{"formula": "orthorhombic Sn₂InMg₆", "sg": "Immm", "xc": "r2SCAN", "unscreened plasma frequency [eV]": 7.61, "Fermi-surface rms average of vF [×10⁵ m/s]": 11.0, "electrical resistivity times electron MFP [×10⁻¹⁶ Ω m²]": 10.2, "minimum plasma energy ħω_p [eV]": 6.48, "ħω_p (max) [eV]": 8.31, "ρλ along the most favorable axis [×10⁻¹⁶ Ω m²]": 8.83}